C3 In1 Ti4 (R-3m) / PBEsol / resistivity at 300 K 16.5 μΩ cm
B2S3 (Cm) / r2SCAN with independent particles and HSE06's gap, where absorption reaches 1 per μm (remark: by direct transitions alone, 0.13 eV above the indirect gap) / photon energy at which absorption reaches 1 per μm 3.58 eV
Al1 H1 O4 Sr3 (I4/mcm) / the static χ⁽²⁾, static, by perturbation theory / static d for like polarisations in the best direction 0.00 pm/V / powder's static d 0.00 pm/V
Cu1 P2 Pa1 (P3m1) / r2SCAN / density 7.15 g/cm³ / cohesive energy 5.03 eV/atom